First-principles data

gaseous SnH(OMe)2, name: hydridodimethoxotin / binary-encounter-Bethe (BEB) theory on Hartree-Fock orbitals with an ωB97M-V threshold (remark: not checked against measurements) / rate coefficient for ionization by electron impact (Maxwell–Boltzmann distribution, k_BT_e = 2 eV) 3.2e-16 m³/s / rate coefficient for ionization by electron impact (Maxwell–Boltzmann distribution, k_BT_e = 3 eV) 2.4e-15 m³/s / rate coefficient for ionization by electron impact (Maxwell–Boltzmann distribution, k_BT_e = 5 eV) 1.5e-14 m³/s / rate coefficient for ionization by electron impact (Maxwell–Boltzmann distribution, k_BT_e = 10 eV) 8.1e-14 m³/s